{"formula": "NiZnSn2", "sg": "P-3m1", "case": "-1% equibiaxial strain in (0001)", "xc": "DFT (PBEsol)", "density of states at the Fermi level [states/eV per atom]": 0.379, "mean Fermi velocity [10⁵ m/s]": 9.059, "energy relative to the unstrained cell [meV/atom]": 2.236, "mean in-plane stress, positive in tension [GPa]": -1.840}
{"formula": "WMn", "sg": "Cmmm", "case": "+3.38% shear, axes [100] and [001]", "xc": "vdW-DF-cx", "density of states at the Fermi level [states/eV per atom]": 0.845, "mean Fermi velocity [10⁵ m/s]": 4.463, "spin polarisation near the Fermi level [%]": 40.81, "largest spin moment on one atom [μB]": 1.415, "energy relative to the unstrained cell [meV/atom]": 6.254, "shear stress [GPa]": 4.369}
{"formula": "CaGa5", "sg": "F-43m", "case": "at 1 GPa", "xc": "r2SCAN+D3(BJ)", "density of states at the Fermi level [states/eV per atom]": 0.568}
{"formula": "Ni2PdSn", "sg": "Fm-3m", "xc": "WC", "density of states at the Fermi level [states/eV per atom]": 0.619, "mean Fermi velocity [10⁵ m/s]": 5.575}
{"formula": "GeScGaSe4", "sg": "I-4m2", "xc": "DFT (PBEsol)", "density of states at the Fermi level [states/eV per atom]": 0.314}
{"formula": "Nb", "sg": "Im-3m", "xc": "DFT (PBEsol)", "density of states at the Fermi level [states/eV per atom]": 1.488, "mean Fermi velocity [10⁵ m/s]": 5.959}
{"formula": "fcc rhodium", "xc": "optB88-vdW", "density of states at the Fermi level [states/eV per atom]": 1.351, "mean Fermi velocity [10⁵ m/s]": 5.976, "shear modulus (Hill average) [GPa]": 151.6, "Young's modulus (Hill average) [GPa]": 380.8, "elastic constant C11 [GPa]": 414.3, "elastic constant C12 [GPa]": 183.4, "experiment": "shear modulus 153 GPa, Young's modulus 379 GPa (293 K, low reliability), C11 413 GPa (single crystal), C12 194 GPa (fcc, 300 K)"}
{"formula": "CaHoPd2", "sg": "Fm-3m", "xc": "DFT (PBEsol)", "remark": "not the ground state; doubtful", "density of states at the Fermi level [states/eV per atom]": 2.388}
{"formula": "Ba2ZrMnO6", "sg": "P4/mmm", "xc": "DFT (PBE)", "remark": "not the ground state", "density of states at the Fermi level [states/eV per atom]": 0.125, "spin polarisation near the Fermi level [%]": 99.99, "largest spin moment on one atom [μB]": 2.465}
{"formula": "NiPtGeSi", "sg": "Pm", "xc": "DFT (PBE)", "density of states at the Fermi level [states/eV per atom]": 0.318}
{"formula": "ZrVH4", "sg": "R-3m", "xc": "DFT (PBE)", "remark": "doubtful", "density of states at the Fermi level [states/eV per atom]": 0.522, "spin polarisation near the Fermi level [%]": 8.14, "largest spin moment on one atom [μB]": 0.913}
{"formula": "CsCl-type VMn", "xc": "DFT (PBEsol)", "density of states at the Fermi level [states/eV per atom]": 0.286, "mean Fermi velocity [10⁵ m/s]": 5.970, "shear modulus (Hill average) [GPa]": 129.7, "Young's modulus (Hill average) [GPa]": 334.6, "elastic constant C11 [GPa]": 534.1, "elastic constant C12 [GPa]": 131.2}
{"formula": "Pb2CGe", "sg": "R3m", "case": "+5.4% shear strain between [0001] and [1-100]", "xc": "DFT (PBEsol)", "density of states at the Fermi level [states/eV per atom]": 0.257, "energy relative to the unstrained cell [meV/atom]": 4.828, "shear stress [GPa]": 1.085}
{"formula": "Hf3Co3Ge2Si", "sg": "P-62m", "case": "on the lattice of Ti3Co3Ge2Si", "xc": "DFT (PBEsol)", "density of states at the Fermi level [states/eV per atom]": 0.773}
{"formula": "Ti4GaAl3", "sg": "Pmmm", "case": "+1.5% equibiaxial strain in (010)", "xc": "optB86b-vdW", "density of states at the Fermi level [states/eV per atom]": 0.864}
{"formula": "anti-NiAs-type niobium nitride", "case": "-3% equibiaxial strain in (11-20)", "xc": "DFT (PBE)", "density of states at the Fermi level [states/eV per atom]": 0.206, "mean Fermi velocity [10⁵ m/s]": 5.088, "energy relative to the unstrained cell [meV/atom]": 41.56, "mean in-plane stress, positive in tension [GPa]": -21.17}
{"formula": "LaYPt4Ga4", "sg": "P4mm", "case": "+2% biaxial strain in the (001) plane, other dimensions held", "xc": "DFT (r2SCAN)", "remark": "doubtful", "density of states at the Fermi level [states/eV per atom]": 0.604}
{"formula": "Au7Ag", "sg": "Pmmm", "case": "-0.75% uniaxial strain along [001]", "xc": "PW91", "density of states at the Fermi level [states/eV per atom]": 0.279}
{"formula": "Sn3Ge5", "sg": "P-43m", "case": "lattice parameters set to Sn3Si5 values", "xc": "DFT (r2SCAN)", "density of states at the Fermi level [states/eV per atom]": 0.010}
{"formula": "NbS2 (niobium disulfide)", "case": "isolated sheet, in-plane strain: +2%, biaxial", "xc": "DFT (PBEsol)", "density of states at the Fermi level [states/eV per atom]": 0.961, "energy relative to the unstrained cell [meV/atom]": 10.96, "mean in-plane stress, positive in tension [N/m]": 2.799}
{"formula": "Mo2AlCu", "sg": "Pmm2", "case": "P = 8 GPa", "xc": "DFT (PBE)", "density of states at the Fermi level [states/eV per atom]": 0.636, "mean Fermi velocity [10⁵ m/s]": 3.600}
{"formula": "TaNbC", "sg": "P3m1", "case": "-1.5% equibiaxial strain in (11-20)", "xc": "DFT (PBEsol)", "density of states at the Fermi level [states/eV per atom]": 0.285, "energy relative to the unstrained cell [meV/atom]": 10.88, "mean in-plane stress, positive in tension [GPa]": -8.146}
{"formula": "NiAs-type PtSn", "sg": "P63/mmc", "case": "uniaxially strained by +2% along [11-20], zero transverse strain", "xc": "DFT (PBEsol)", "density of states at the Fermi level [states/eV per atom]": 0.376, "mean Fermi velocity [10⁵ m/s]": 9.631, "energy relative to the unstrained cell [meV/atom]": 4.603, "uniaxial stress, positive in tension [GPa]": 3.451}
{"formula": "Ba2CuTe3", "sg": "P-6", "case": "P = 4 GPa", "xc": "DFT (PBEsol)", "remark": "doubtful", "density of states at the Fermi level [states/eV per atom]": 1.401}